Calculated properties

r2SCAN + transition-state theory run on H at an interstitial site in amorphous In-W-Zn oxide (In:W:Zn = 3:1:2 at. ratio), structure 6, 155 atoms per cell (remark: a learned potential made the glass; not checked against measurements) finished: ratio of the proton's diffusivity to the deuteron's (at 100 °C) = 1.4, ratio of the proton's diffusivity to the deuteron's (at 200 °C) = 1.4, ratio of the proton's diffusivity to the deuteron's (at 300 °C) = 1.4, ratio of the proton's diffusivity to the deuteron's (at 400 °C) = 1.4
r2SCAN + transition-state theory run on interstitial H in amorphous In-Ga oxide (In:Ga = 1:1), 180-atom sample no. 7 (remark: a learned potential made the glass; not checked against measurements) finished: ratio of the proton's diffusivity to the deuteron's (at 100 °C) = 1.7, ratio of the proton's diffusivity to the deuteron's (at 200 °C) = 1.7
r2SCAN + transition-state theory run on interstitial H in non-crystalline In-Ti oxide of metal ratio In:Ti = 5:1, structure 4, 155 atoms per cell (remark: a learned potential made the glass; not checked against measurements) finished: ratio of the proton's diffusivity to the deuteron's (at 100 °C) = 2.2, ratio of the proton's diffusivity to the deuteron's (at 200 °C) = 1.7, ratio of the proton's diffusivity to the deuteron's (at 300 °C) = 1.6, ratio of the proton's diffusivity to the deuteron's (at 400 °C) = 1.5
r2SCAN + transition-state theory run on interstitial H in non-crystalline Ga-Zn oxide of metal ratio Ga:Zn = 1:5, structure 1, 150 atoms per cell (remark: a learned potential made the glass; not checked against measurements) finished: ratio of the proton's diffusivity to the deuteron's (at 100 °C) = 1.7, ratio of the proton's diffusivity to the deuteron's (at 200 °C) = 1.5, ratio of the proton's diffusivity to the deuteron's (at 300 °C) = 1.4, ratio of the proton's diffusivity to the deuteron's (at 400 °C) = 1.3
r2SCAN + transition-state theory run on interstitial H in non-crystalline Sn-Zn oxide of metal ratio Sn:Zn = 1:1, structure 5, 155 atoms per cell (remark: a learned potential made the glass; not checked against measurements) finished: ratio of the proton's diffusivity to the deuteron's (at 100 °C) = 2.0, ratio of the proton's diffusivity to the deuteron's (at 200 °C) = 1.8, ratio of the proton's diffusivity to the deuteron's (at 300 °C) = 1.7, ratio of the proton's diffusivity to the deuteron's (at 400 °C) = 1.6